glassy InGaZnO4, Zn atom (bonded to 5 O; 2.44 Å from the defect) at interstitial H (charge +1; as a hydroxyl; nearest metals Zn at 2.4 Å, Zn at 2.5 Å, Zn at 2.5 Å, In at 2.7 Å and Ga at 2.9 Å)
functional: HSE06 on r2SCAN geometries
remark: such values missed their lab check; a learned potential made the glass
electric quadrupole interaction constant C_Q(⁶⁷Zn): 23.9 MHz